| Compound | Symmetry | System | Functional | e²qQ/h of ²⁷Al [MHz] | Nuclear quadrupole coupling asymmetry η | net spin within the atom's Voronoi cell [electrons] | Local s-channel spin population (PAW-sphere projection) [electrons] | Integrated p spin density inside the atomic PAW sphere [electrons] | d contribution to the site's PAW-sphere spin magnetisation [electrons] |
|---|---|---|---|---|---|---|---|---|---|
| α-Al2O3 | R-3c | Cd on Al's site, charge +1, spin 1, about C3 symmetry, nucleus: Al with 6 O at 1.84 to 2.01 Å, 2.01 Å from the atom with the most spin | DFT-HSE06 | 4.78 | 0.00 | -0.007 | -0.001 | -0.003 | -0.002 |
| wurtzite AlN | P63mc | Y on Al's site next to Zn on Al's site, charge 0, spin 1/2, about Cs symmetry, nucleus: Al with 4 N at 1.85 to 1.89 Å, 1.87 Å from the atom with the most spin, mean of 2 alike | DFT-HSE06 | -4.78 | 0.67 | -0.003 | -0.003 | -0.005 | 0.003 |